Computed values

alpha-Al2O3, complex of a La-on-Al substitution and a Mg-on-Al substitution (La_Al–Mg_Al), charge 0, spin 1/2, about C1 symmetry, nucleus: O with 4 Al at 1.85 to 1.98 Å, 2.58 Å from the atom with the most spin by r²SCAN on HSE06 geometries => C_Q(¹⁷O) 2.16 MHz, net unpaired spin inside the atomic Voronoi polyhedron 0.026 electrons
HfO2 (Pca21), Ta on Hf's site, charge -1, spin 1, about C1 symmetry, nucleus: O with 2 Hf at 2.08 Å and 1 Ta at 2.12 Å, 2.12 Å from the atom with the most spin by r²SCAN on HSE06 geometries (remark: the electron may be partly the host's own) => C_Q(¹⁷O) 1.93 MHz, net unpaired spin inside the atomic Voronoi polyhedron 0.065 electrons